Calculated properties

Calculations on In3BN2P2 in P-4m2, No. 115 with TM yield a DOS near EF (about ±0.2 eV) of 0.119 states/eV per atom.

With GGA-PBEsol, we obtain for Cu2InGaTe4 in I-42m a C44 of 31.48 GPa, a ν_VRH of 0.312, a longitudinal wave velocity of the polycrystalline aggregate of 3.723 km s⁻¹, an aggregate shear-wave velocity VS of 1.945 km s⁻¹ and a Debye temperature derived from elastic moduli of 213.0 K.

Calculations on AlIn2GaS2Se4 in P1, No. 1 with HSE (remark: doubtful: it includes the strain energy of another functional's geometry) yield an alloy formation enthalpy from the Cc parent compounds InGaSSe2 and AlInSSe2 of 0.370 meV atom⁻¹.

Calculations on Rb4AuCl3 in Cmmm with r²SCAN (remark: without LO-TO splitting) yield a highest phonon wavenumber at q = 0 (without LO–TO splitting) of 134 1/cm.

Calculations on TiCoSi in P63mc, No. 186 with AM05 yield a DOS near EF (about ±0.2 eV) of 0.950 states/eV per atom.

With HSE, we obtain for LiLuAg2P2 in P-3m1, No. 164 a formation energy of -0.68 eV/atom.

Calculations on CsBrF2 in P63/mmc, No. 194 with r²SCAN (remark: without LO-TO splitting) yield a highest phonon wavenumber at q = 0 (without LO–TO splitting) of 495 1/cm.

With DFT-LDA, we obtain for Fe2CoSn3 in Cmmm, No. 65 a cell volume per atom of 16.3 Å^3/atom.

With GGA-PBEsol, we obtain for stannite BeCu2SnS4 (remark: without LO-TO splitting) a highest phonon wavenumber at q = 0 (without LO–TO splitting) of 563 1/cm.

Calculations on Hf2SnTe3H6 in Cm, No. 8 with DFT-LDA (remark: doubtful: it includes the strain energy of another functional's geometry) yield a formation energy of -0.28 eV/atom.

With r²SCAN, we obtain for Zr2N2Te in P63/mmc, No. 194 (remark: without LO-TO splitting) a highest phonon wavenumber at q = 0 (without LO–TO splitting) of 599 1/cm.

Calculations on Rb3AsSe4 in I-43m with BEEF-vdW (remark: without LO-TO splitting) yield a highest phonon wavenumber at q = 0 (without LO–TO splitting) of 255 1/cm.

With HSE, we obtain for In6GaAlAs8 in R3m, No. 160 (at the lattice parameters of In6GaAlP8) a calculated band-gap energy of 0.97 eV.

Calculations on ScGaAl2N4 in Pmm2 (+1% biaxial strain in the (001) plane) with r²SCAN yield a cell length a of 3.227 Å, a lattice constant b of 6.470 Å, a lattice constant c of 4.478 Å, a mass density of 3.991 g/cc, a mean distance to the closest neighbouring atom of 1.938 Å and a shortest Al nearest-neighbour distance of 1.914 Å.

In experiments on unstrained BeO (wurtzite, P63mc), the band gap is 10.63 eV (77 K, direct). With GW (G0W0@HSE06), we obtain for bromellite (beryllium monoxide) (+2% [1-100] uniaxial strain) a calculated direct band gap of 11.04 eV.

With GGA-PBEsol, we obtain for Ga2AlP2As in P-3m1, No. 164 (at 4.5 gigapascals) a cell volume per atom of 16.3 Å^3/atom.

With r²SCAN, we obtain for SrSbAs in P3m1, No. 156 (at the lattice parameters of BaSbAs) a mean distance to the closest neighbouring atom of 3.056 Å and an average nearest-neighbor distance at the 12-coordinate Sr site of 3.703 Å.

With PET-OMat-S (machine-learned potential), we obtain for IrSn2 in P42/mnm, No. 136 a formation energy of -0.21 eV/atom.

With rev-vdW-DF2, we obtain for Mo5RuPtAl in Pmm2, No. 25 a DOS near EF (about ±0.2 eV) of 0.626 states/eV per atom.

With DFT-LDA, we obtain for GaB3N4 in P-43m, No. 215 a reciprocal of the direction-averaged inverse hole effective mass of 0.704 m_e and an alloy formation enthalpy from the F-43m parent compounds BN and GaN of 373.8 meV atom⁻¹.

Calculations on GaAl6As7 in R3m, No. 160 with GFN1-xTB (tight binding) yield a lowest zone-center optical phonon frequency (negative if imaginary) of 30.16 1/cm.

Calculations on K2TlVSe4 in I-42m with PET-OMat-S+D3(BJ) (machine-learned potential) yield a cell volume per atom of 29.3 Å^3/atom.

Calculations on K3NaMoWO8 in P3m1, No. 156 with GGA-PBEsol (remark: doubtful) yield a reciprocal of the direction-averaged inverse hole effective mass of 4.302 m_e.

Calculations on Cs2SrZn2S4 in C2/m, No. 12 with DFT-LDA (remark: doubtful) yield a reciprocal of the direction-averaged inverse hole effective mass of 0.811 m_e.

With rMS-RPBEl, we obtain for MgSiPSb in Cc, No. 9 a formation energy of -0.22 eV/atom.

In experiments on C (diamond), the band gap is 5.5 eV (indirect, CVD diamond, EELS). With WC, we obtain for lonsdaleite (carbon) a calculated band-gap energy of 3.31 eV.

With GGA-PBEsol, we obtain for CuPdSn8 in C222, No. 21 a cell volume per atom of 23.4 Å^3/atom.

Calculations on SnPb5Te6 in P-31m, No. 162 with LAK yield a cell volume per atom of 37.7 Å^3/atom.

With GGA-PBEsol, we obtain for Y2In3Ga3N8 in P3m1, No. 156 (remark: doubtful) a static dielectric constant of 13.5.

With r2SCAN+D3(BJ), we obtain for 1T-vanadium(IV) telluride (-1.5% (0001) biaxial strain) a lowest zone-center optical phonon frequency (negative if imaginary) of 69.02 1/cm.

With r²SCAN, we obtain for ScPtPdIn in F-43m (-3.6% biaxial strain in the (111) plane) a calculated band-gap energy of 0.00 eV.

Calculations on Ba2Cu3Ga in Pmm2, No. 25 with BEEF-vdW yield a DOS near EF (about ±0.2 eV) of 0.660 states/eV per atom.